Computed values

Within r2SCAN+rVV10, C10H8N2O6V2Zn (space group P-1) is found to have a shear modulus of 12.0 GPa, a Young's modulus of 30.8 GPa, a Poisson ratio of 0.28, a density of 2.29 g/cm³, a hydrostatic bulk modulus of 21.9 GPa and a universal anisotropy index of 2.5.